Simulation summary

r2SCAN meta-GGA run on Be2VO3F3 in P21 (remark: without LO-TO splitting) finished: highest Γ-point phonon frequency = 1040 cm-1
a learned potential, at 300 K with vibrations, on a structure that the potential relaxed and DFT didn't run on Tm4IrHg3 in P4/mmm finished: MLIP atomic volume at 300 K with phonon contributions = 22.61 Å³/atom
r2SCAN+rVV10 run on Ba3MoO3N2 in I4cm finished: calculated density = 5.95 g/cm³, E_hull (compound itself excluded from the hull) = -63 meV/atom, atomization energy per atom = 5.61 eV atom⁻¹
r2SCAN meta-GGA run on Li2CaC in Fm-3m finished: calculated density = 2.29 g/cm³, E_hull (compound itself excluded from the hull) = 597 meV/atom, atomization energy per atom = 2.74 eV atom⁻¹
the learned potential PET-MAD, at its own relaxed structure and not DFT's run on Li6SrPt2 in P6/mmm finished: V_0 (MLIP-relaxed structure) = 17.60 Å³/atom, ML-potential energy of formation for structures optimised with the same potential = -0.357 eV atom⁻¹, machine-learned force field energy above the hull of competing phases at MLFF-optimised geometries = 73 meV/atom
r2SCAN meta-GGA run on TlTaS3 in Pnma finished: calculated density = 6.73 g/cm³, E_hull (compound itself excluded from the hull) = -26 meV/atom, atomization energy per atom = 4.74 eV atom⁻¹
r2SCAN meta-GGA run on Li2Ag in P6/mmm finished: formation energy per atom = -0.13 eV atom⁻¹
r2SCAN meta-GGA run on Ti3Co3BeB2 in P-62m finished: atomic volume = 10.5 Å³/atom